SrHfP₂O₈ (C2/m), As_P center, 1 in 6
functional: MS1
remark: doubtful: it includes the strain energy of another functional's geometry
substitution energy: 4.16 eV

ordered Sr₀.₅Ca₀.₅ZrN₂ (Imma)
functional: MACE-MPA-0 (machine-learned potential)
remark: doubtful: the cell and its end members may not have kept one structure
energy of mixing ΔE_mix (reference states: CaZrN₂ and SrZrN₂, both in space group Imma): 58.62 meV per atom